With PBEsol on r2SCAN+rVV10 geometries, we obtain for a (100)-cut slab of B1-MgO (Fm-3m) with 8 cationic layers and vacuum on both sides (1 adsorbed H2O per face in a 2×2 cell (35 Å²)) (remark: not checked against measurements) an energy relative to the bulk rock salt (Fm-3m) phase and free H2O at 0 K of 100.2 meV per cation.